crystal; case; method; remark; bonded O–Ga distance [Å]; bonded O–Zn distance [Å]; bonded O–In distance [Å]; r(O_surf–In_ads) [Å]
bare amorphous InGaZnO4; "surface O atom (bonded to Ga, Zn and In, and to In of the adsorbate; 1.8 Å below the adsorbate-free surface's top heavy atom) beside intact adsorbed InCl3, coverage 0.86 per nm²"; r2SCAN+rVV10; one small patch, and a learned potential made the glass; 1.89; 2.01; 2.33; 2.21